Calculated properties

an isolated pair of neutral Xe and Tl atoms, lowest electronic state found, head-on collision, by centre-of-mass energy / scalar-relativistic Hartree-Fock (remark: not checked against measurements; lacks spin-orbit coupling, which matters here) / r_min at 1 eV 2.843 Å / r_min at 3 eV 2.450 Å / r_min at 10 eV 2.032 Å / r_min at 30 eV 1.679 Å / r_min at 100 eV 1.333 Å
an isolated pair of neutral Xe and Pb atoms, lowest electronic state found, head-on collision, by centre-of-mass energy / scalar-relativistic CCSD(T) (remark: not checked against measurements) / r_min at 300 eV 1.065 Å / r_min at 1000 eV 0.795 Å / r_min at 3000 eV 0.581 Å
isolated neutral Ag–Ta atom pair, lowest electronic state found, head-on collision, by centre-of-mass energy / scalar-relativistic r2SCAN (remark: not checked against measurements; lacks spin-orbit coupling, which matters here) / r_min at 1 eV 2.016 Å / r_min at 3 eV 1.898 Å / r_min at 10 eV 1.689 Å / r_min at 30 eV 1.456 Å / r_min at 100 eV 1.190 Å
an isolated pair of neutral He and Cd atoms, lowest electronic state found, head-on collision, by centre-of-mass energy / scalar-relativistic MP2 (remark: not checked against measurements) / r_min at 1 eV 1.955 Å / r_min at 3 eV 1.560 Å / r_min at 10 eV 1.199 Å / r_min at 30 eV 0.923 Å / r_min at 100 eV 0.649 Å / r_min at 300 eV 0.4484 Å
isolated neutral Xe–Ir atom pair, lowest electronic state found, head-on collision, by centre-of-mass energy / scalar-relativistic PBE0 (remark: not checked against measurements; lacks spin-orbit coupling, which matters here) / r_min at 1 eV 2.180 Å / r_min at 3 eV 2.015 Å / r_min at 10 eV 1.794 Å / r_min at 30 eV 1.551 Å / r_min at 100 eV 1.276 Å
an isolated pair of neutral B and Ar atoms, lowest electronic state found, head-on collision, by centre-of-mass energy / scalar-relativistic CCSD(T) (remark: not checked against measurements) / r_min at 1 eV 2.008 Å / r_min at 3 eV 1.595 Å / r_min at 10 eV 1.247 Å / r_min at 30 eV 0.996 Å / r_min at 100 eV 0.733 Å / r_min at 300 eV 0.4831 Å
an isolated pair of neutral B and Cd atoms, lowest electronic state found, head-on collision, by centre-of-mass energy / scalar-relativistic r2SCAN (remark: not checked against measurements) / r_min at 1000 eV 0.3918 Å / r_min at 3000 eV 0.2491 Å
isolated neutral I–Ta atom pair, lowest electronic state found, head-on collision, by centre-of-mass energy / scalar-relativistic ωB97M-V (remark: not checked against measurements; lacks spin-orbit coupling, which matters here) / r_min at 1 eV 2.060 Å / r_min at 3 eV 1.974 Å / r_min at 10 eV 1.799 Å / r_min at 30 eV 1.570 Å / r_min at 100 eV 1.273 Å / r_min at 300 eV 1.003 Å